DFT results

crystal & system & theory & remark & result \\
\hline
amorphous SiO2 with 4.1 OH per nm² & reaction (O)2ZrCl2* + H2O → (O)2ZrCl(OH)* + HCl (co-reactant's ligand exchange; following O-H* + ZrCl4 → O-ZrCl3* + HCl and then O-H* + O-ZrCl3* → (O)2ZrCl2* + HCl; the grafted Zr is bonded to two O and one OH of the surface), 1.45 nm² cell & transition-state theory on RPBE//r2SCAN+rVV10 & r2SCAN+rVV10 missed its lab check on barriers; one patch of a glass that a learned potential made; the products lie above the transition state & log_10 k(400 °C) for barrier crossing by the adsorbed reactant (k in s⁻¹) 4.3 \\
Si(100)-(2×1), with one OH and one H on each dimer, and every OH on the same side of the row & reaction O-H* + O-SiH3* → (O)2SiH2* + H2 (later ligand exchange; following O-H* + SiH3(NiPr2) → O-SiH3* + HNiPr2; the grafted Si is bonded to one O of the surface), 1.18 nm² cell & transition-state theory on HSE06-D3(BJ)//r2SCAN+rVV10 & r2SCAN+rVV10 missed its lab check on barriers; may be largely strain & log_10 of the elementary rate constant k in s⁻¹ for passage over the barrier at T = 100 °C -9.9; log_10 of the elementary rate constant k in s⁻¹ for passage over the barrier at T = 200 °C -5.5; log_10 of the elementary rate constant k in s⁻¹ for passage over the barrier at T = 300 °C -2.6; log_10 of the elementary rate constant k in s⁻¹ for passage over the barrier at T = 400 °C -0.6 \\